Simulation summary

r2SCAN+rVV10 with HSE06 band edges run on PbBi2Te4 on HfS3 finished: ΔEc (PbBi2Te4 relative to HfS3) = -0.450 eV
r2SCAN+rVV10 with HSE06 band edges run on 2D heterostructure SnSe2/BiTeCl finished: ΔEc (SnSe2 relative to BiTeCl) = 0.789 eV
r2SCAN+rVV10 with HSE06 band edges run on 2D heterostructure HfSe2/PbI2 finished: ΔEc (HfSe2 relative to PbI2) = -0.428 eV